First-principles data

amorphous Ga2O3, O atom (neighbours Ga at 1.86 Å (which has 4 O), Ga at 1.89 Å (5 O), Ga at 1.92 Å (4 O)), defect-free, quenched sample 7, 1 eV broadening, energy scale calibrated to ZnO's measured peak; LAK with a full core hole on r2SCAN geometries (remark: such values missed their lab check; a learned potential made the glass); onset energy of the oxygen K-edge NEXAFS spectrum at the 0.25 Mb level 532.95 eV; absorption-weighted mean photon energy ⟨E⟩ at the O K edge from 528 to 548 eV 538.59 eV; X-ray absorption peak energy Ep (O K edge, 1st of 2 peaks) 534.4 eV; photon energy of O K-edge absorption peak 2 of 2 541.0 eV
missing Si atom close to the Si2N2O/Si(001) heterointerface, 3.5 Å into the Si from interface 2, at a site bonded to 4 Si, Fermi level at the VBM of Si, against Si; DFT-r2SCAN (remark: one site in one model; includes a wider rearrangement of the stack; its rebonding leaves an atom further out short of a bond; not checked against measurements); formation energy, charge state +2 2.84 eV; formation energy, charge state +1 2.24 eV
SiHCl3* scission to SiCl3* + H* on Si-terminated PtSi (011) (axis convention b < a < c) precovered by 17.7 Pt nm⁻², 1.58 nm² cell; harmonic transition-state theory on RPBE//rev-vdW-DF2 (remark: the saddle is mainly another motion than the bond's breaking; may be too fast, as any rise to the separated fragments isn't counted); log₁₀ of the surface reaction probability per collision from the gas phase at 300 °C -7.1
InAs (F-43m), in shear on (111) along [11-2], other stresses relaxed; DFT-r2SCAN; length of the most stretched In–As bond at 0% shear strain 2.646 angstrom; length of the most stretched In–As bond at 1.4% shear strain 2.646 angstrom; length of the most stretched In–As bond at 3.5% shear strain 2.647 angstrom; length of the most stretched In–As bond at 7% shear strain 2.650 angstrom; length of the most stretched In–As bond at 10.5% shear strain 2.654 angstrom; length of the most stretched In–As bond at 14% shear strain 2.660 angstrom